Au₂PSe₄ (I-42m, tetragonal)
functional: r2SCAN
volume: 25.4 Å³/atom

K2HgSe2 (I4/mmm)
functional: sX-LDA
computed smallest direct gap: 2.107 eV